{"formula": "Al(iPr2AMD)I2 adsorbed on CoAl(110) with mixed Al–Co termination", "case": "iPr-amd: N,N'-diisopropylacetamidinate", "xc": "rev-vdW-DF2", "remark": "an adsorbate has partly split", "shortest Al–Co bond length between adsorbate and surface [Å]": 2.42, "shortest adsorbate-surface Al-Al bond length [Å]": 2.88, "shortest I–Co bond length between adsorbate and surface [Å]": 2.55, "shortest I–Al bond length between adsorbate and surface [Å]": 3.03, "d_Al–C of the adsorbed species [Å]": 2.36, "longest C-C bond length in the adsorbate [Å]": 1.53}